CaCdZnSi₂ (I4̄m2, tetragonal) by PBEsol -> min. optical phonon freq. at Γ (imag. as negative) -34.09 1/cm
Fe₇Pb (I4/mmm, tetragonal) by PET-OMat-S (machine-learned potential) -> min. optical phonon freq. at Γ (imag. as negative) 102.7 1/cm